L21 ScNi2Ga by DFT (PBE) → density 6.96 g/cm³, energy above competing phases 9 meV/atom, cohesive energy 4.63 eV/atom, states at Fermi level 0.61 per eV per atom